Task: estimate the r²SCAN+U result for Cu2Mn2O7 (Fdd2, #43).
Answer: magnitude of the Mn quadrupole coupling constant 19.6 MHz and highest-frequency Mn NQR line 5.74 MHz

Q: What does DFT (r2SCAN) give for TiTa2Ge2 (P4/mbm, #127)?
A: The magnitude of the Ta quadrupole coupling constant is 327 MHz, the highest-frequency Ta NQR line is 63.4 MHz, the zz component of the Ge electric-field-gradient tensor in its principal axis system is 5.60 ×10²¹ V/m², the Ge-site field-gradient asymmetry parameter is 0.10, the magnitude of the Ge quadrupole coupling constant is 26.5 MHz and the highest-frequency Ge NQR line is 4.42 MHz.